Calculated properties

In experiments on WO3 (triclinic, P-1), the cohesive energy is 6.3084 eV per atom (0 K).
Q: What does DFT-r2SCAN give for monoclinic tungsten oxide WO₃ in P2₁/c, no. 14?
A: The E_coh (SOC) is 6.33 eV atom⁻¹.